DFT results

intermetallic TiTaCo8Cu2 (space group R3m)
functional: DFT (PBEsol)
D(E) averaged from about 0.4 eV below to about 0.4 eV above E_F: 1.250 states/eV per atom
degree of spin polarisation around E_F: -47.73 %
largest atomic spin magnetic moment: 0.973 μ_B